BaAl2ZrO6 (P4/mmm) by r²SCAN → E_f -3.16 eV/atom